Calculated properties

## cation-deficient rocksalt Zn0.67Mg0.33O with 4.17% Ce and 4.17% compensating vacancies on the cation sublattice, cell and ions relaxed to zero stress, single Zn28Mg16Ce2O48 SQS cell
r2SCAN+rVV10 results
effective coordination number of zinc: 5.7
mean bond distance of Zn to its bonded neighbours: 2.115 Å
effective coordination number of magnesium: 5.9
mean bond distance of Mg to its bonded neighbours: 2.106 Å
effective coordination number of cerium: 5.8
mean bond distance of Ce to its bonded neighbours: 2.227 Å

## rock salt-type ZnO:Li,Al (8.33% Li, 8.33% Al, relative to all cations), cell and ions relaxed to zero stress, single Zn40Li4Al4O48 SQS cell
r2SCAN+rVV10 results
effective coordination number of zinc: 5.9
mean bond distance of Zn to its bonded neighbours: 2.115 Å
effective coordination number of aluminum: 6.0
mean bond distance of Al to its bonded neighbours: 1.945 Å
effective coordination number of lithium: 5.8
mean bond distance of Li to its bonded neighbours: 2.151 Å

## layered hexagonal (held flat) ZnO with Mn on 8.33% of the cation sites, stress-free, one quasi-random Zn44Mn4O48 cell
r2SCAN+rVV10 results
effective coordination number of zinc: 4.4
mean bond distance of Zn to its bonded neighbours: 2.027 Å
effective coordination number of manganese: 4.7
mean bond distance of Mn to its bonded neighbours: 2.094 Å
effective coordination number of oxygen: 4.5
mean bond distance of O to its bonded neighbours: 2.032 Å

## zinc blende ZnO with Li on 4.17% of the cation sites and compensating vacancies on 2.08% of the O sites, stress-free, one quasi-random Zn46Li2O47 cell
r2SCAN+rVV10 results
effective coordination number of zinc: 3.9
mean bond distance of Zn to its bonded neighbours: 1.960 Å
effective coordination number of lithium: 3.5
mean bond distance of Li to its bonded neighbours: 1.911 Å
effective coordination number of oxygen: 4.0
mean bond distance of O to its bonded neighbours: 1.959 Å